When Ba7Sr6Cd(O2)14 (space group P-1) is calculated with DFT (r2SCAN), the modulus of rigidity (G) is 37 GPa and the E is 95 GPa.